Calculated properties

* Hf4NiSi (space group P4/mcc), (211) surface plane: r2SCAN r²SCAN adsorption energy E_ads of molecularly adsorbed H2O -1.17 eV
* CdC2S2O6F6 (space group R-3): HSE06+D3 average volume per atom 14.3 Å^3/atom
* TaV5C3 (space group C2/m), (021) surface plane: r2SCAN surface energy σ 3.06 J/m^2
* Cs4Au (space group Cmmm), (311) surface plane: r²SCAN+rVV10 workfunction 1.95 eV
* Ba3AlO5 (space group P4/mbm): r²SCAN0 net magnetization 0.11 Bohr magnetons per atom
* Cd4SeS3 (space group P-43m): r2SCAN mass density 4.96 g/cm³, formation energy ΔEcp relative to the most competing phases 6 meV/atom, cohesive energy (E_coh) 2.74 eV atom⁻¹
* YPd2Ge (space group Pnma), (211) surface: r2SCAN surface energy σ 1.32 J/m^2
* La5Ir2O12 (space group C2/m): r2SCAN average volume per atom 15.4 Å^3/atom
* DyRhSb (space group Pnma): HSE06 (remark: 4f levels left out) computed VBM–CBM gap 0.00 eV
* CaSiP2 (space group P4_12_12), boron on the silicon site (BSi): r²SCAN, against HSE06's band edges donor ionization energy ΔED from the conduction band edge 0.89 eV, ionisation energy of the defect's deepest level with respect to the closer band edge 0.83 eV, dopant acceptor level above the VBM 0.83 eV
* epsilon1-Cu3Ge (space group Pmmn): PBEsol rigidity modulus 52 GPa, elastic modulus 140 GPa
* Ca4YTe5 (space group I4/mmm): r²SCAN+rVV10 elongation of the equilibrium crystal shape 1, equilibrium morphology flatness 1.05, average surface energy of the equilibrium crystal shape 0.472 J/m^2, E_f of a 5 nm nanoparticle -1.705 eV atom⁻¹
* MoAl6 (space group Cmcm): r2SCAN average volume per atom 16.6 Å^3/atom
* ThCu5Sn (space group Pnma): r2SCAN net magnetization 0.00 Bohr magnetons per atom
* AlTa2O6 (space group P4_2/mnm): r2SCAN largest site-resolved magnetic moment 0.18 Bohr magnetons, spontaneous magnetization 0.00 T, magnetic energy difference ΔE = E_other − EFM (lowest-energy other order) -11 meV per magnetic atom
* InSnCl3 (space group R-3): rev-vdW-DF2 computed minimum direct band gap 2.78 eV